Simulation summary

Ba2BiTaO6 (#12) (uniaxial strain ∥ [001]: +1%) was studied in BEEF-vdW, where its E_strained − E_unstrained equals 0.728 meV atom⁻¹ and its σ (uniaxial, tension positive) equals 1.557 GPa.

Within DFT-PBEsol, YbNi2Si2 (#139) (+1.5% (100) biaxial strain) is found to have an E_strained − E_unstrained of 4.419 meV atom⁻¹ and a half-trace of the in-plane stress tensor (compression negative) of 3.262 GPa.

vacancy-ordered double perovskite Rb2SnCl6 (Fm-3m) (-1% uniaxial strain along [001]) was studied in r²SCAN+D3(BJ), where its E_strained − E_unstrained equals 0.149 meV atom⁻¹ and its σ (uniaxial, tension positive) equals -0.156 GPa.

Within r²SCAN+SOC, orthorhombic LaScO3 (#62) (-0.8% (001) biaxial strain) is found to have an E_strained − E_unstrained of 1.476 meV atom⁻¹ and a half-trace of the in-plane stress tensor (compression negative) of -2.241 GPa.

Sn6SiO8 (F-43m) (+2.25% shear strain between [110] and [001]) was studied in SevenNet-0+D3(BJ) (machine-learned potential), where its E_strained − E_unstrained equals -0.396 meV atom⁻¹ and its shearing stress (τ) equals 0.491 GPa.

FeSi-type RuSi (uniaxial strain ∥ [001]: -1.5%) was studied in CHGNet 0.3.0 (machine-learned potential), where its E_strained − E_unstrained equals -8.312 meV atom⁻¹ and its σ (uniaxial, tension positive) equals -0.307 GPa.

WO3 (#113) ((001)-plane biaxial strain: +1.5%, cell clamped out of plane) was studied in WC, where its E_strained − E_unstrained equals 7.469 meV atom⁻¹ and its half-trace of the in-plane stress tensor (compression negative) equals 5.409 GPa.

Within SevenNet-l3i5 (machine-learned potential), YAlO3 (Pnma) (+2.4% uniaxial strain along [100]) is found to have an E_strained − E_unstrained of 3.948 meV atom⁻¹ and a σ (uniaxial, tension positive) of 5.021 GPa.

Within PET-OMat-S (machine-learned potential), Rb2HgGeSe4 (#121) (-1% (100) biaxial strain) is found to have an E_strained − E_unstrained of 0.901 meV atom⁻¹ and a half-trace of the in-plane stress tensor (compression negative) of -0.469 GPa.

Within r²SCAN+D3(BJ), GaBP2 (#160) (uniaxial strain ∥ [1-100]: +3%) is found to have an E_strained − E_unstrained of 8.421 meV atom⁻¹ and a σ (uniaxial, tension positive) of 5.667 GPa.

zinc-blende GaN (F-43m) (-1.5% uniaxial strain along [111]) was studied in MS-B86bl, where its E_strained − E_unstrained equals 2.966 meV atom⁻¹ and its σ (uniaxial, tension positive) equals -5.708 GPa.

Within SevenNet-l3i5 (machine-learned potential), Sb3Se2 (#166) (-2.4% (0001) biaxial strain) is found to have an E_strained − E_unstrained of 6.460 meV atom⁻¹ and a half-trace of the in-plane stress tensor (compression negative) of -1.515 GPa.